Computed values

Calculations on WCr$_3$Al$_2$C$_2$ (P3m1) with PET-OMat-S (machine-learned potential) yield an elastic tensor component C$_{44}$ of 110.6 GPa, a Voigt-Reuss-Hill Poisson ratio ν$_{VRH}$ of 0.241, a longitudinal wave speed c$_L$ in a polycrystal of 6.656 km/s, an isotropic aggregate V$_S$ of 3.890 km/s and a Debye temperature from elastic constants of 564.2 K.
Calculations on LaNbSi$_3$ (P6$_3$/mmc) with PET-MAD-S 1.6 (machine-learned potential) yield an elastic tensor component C$_{44}$ of 62.83 GPa, a Voigt-Reuss-Hill Poisson ratio ν$_{VRH}$ of 0.221, a longitudinal wave speed c$_L$ in a polycrystal of 6.171 km/s, an isotropic aggregate V$_S$ of 3.692 km/s and a Debye temperature from elastic constants of 452.3 K.
With PET-OMat-S (machine-learned potential), we obtain for Ti$_5$Mn$_4$Cu (P4/mmm) an elastic tensor component C$_{44}$ of 35.22 GPa, a Voigt-Reuss-Hill Poisson ratio ν$_{VRH}$ of 0.361, a longitudinal wave speed c$_L$ in a polycrystal of 5.697 km/s, an isotropic aggregate V$_S$ of 2.659 km/s and a Debye temperature from elastic constants of 373.9 K.
Calculations on Zr$_2$V$_3$W (R$\bar{3}$m) with MACE-MPA-0 (machine-learned potential) yield an elastic tensor component C$_{44}$ of 44.77 GPa and a Voigt-Reuss-Hill Poisson ratio ν$_{VRH}$ of 0.348.